formula, space group, method, mean Bader charge (Rb) [e], mean Bader charge (Mg) [e], mean Bader charge (Ge) [e], mean Bader charge (Br) [e]
cubic Rb2MgGeBr6, Fm-3m, r²SCAN+rVV10, 0.88, 1.71, 1.06, -0.76